Task: estimate the RPBE ΔSCF on r2SCAN+rVV10 geometries result for a surface Ti atom (bonded to 5 N, and to N of the adsorbate; 0.1 Å below the adsorbate-free surface's top heavy atom) beside intact adsorbed Zr(NMe2)4 on clean TiN(100) slab (coverage 0.86 per nm²) (remark: its lab check passed, but had no case like this).
Answer: EB(Ti 2p3/2) − EB(substrate Ti 2p3/2) -0.10 eV

Task: estimate the RPBE ΔSCF on r2SCAN+rVV10 geometries result for a surface Ti atom (bonded to 8 Si, and to Cl and Si of the adsorbate; 0.1 Å above the adsorbate-free surface's top heavy atom; one of 2 alike) beside reacted Si2Cl6 (split into Cl2Si2 (on Si and Ti), 3 × Cl (on Ti) and Cl (on Si and Ti)) on clean C54-TiSi2(001) (coverage 0.64 per nm²) (remark: its lab check passed, but had no case like this; the thin slab distorts; the surface is metastable, as it has a lower form; other products may be lower).
Answer: EB(Ti 2p3/2) − EB(substrate Ti 2p3/2) 0.74 eV